With LDA, we obtain for MgCoSb [F-43m] an atomic volume of 17.3 A^3/atom.
With r²SCAN, we obtain for tetragonal PtAuSrSi2 [No. 119] an atomic volume of 19.1 A^3/atom.
With PBEsol, we obtain for V4Cr3Fe [C2] an atomic volume of 11.8 A^3/atom.
With HSE06, we obtain for tetragonal ordered TiVGe0.5Si0.5 [No. 99] an atomic volume of 14.5 A^3/atom.